Crystal & Space group & Case & Method & Remark & Local magnetic moment on Mo [μ_B] \\
\hline
copper (Cu) & Fm$\bar{3}$m & foreign Mo atom on the (111) crystal face, non-reconstructed (557) slab, (100)-type close-packed steps, terraces 12.4 Å across, Mo_ad in a terrace fcc site, line density 1/(7.6 Å) parallel to the step & RPBE on rescaled PBEsol geometries & relaxed with another moment than this method's & 3.6 \\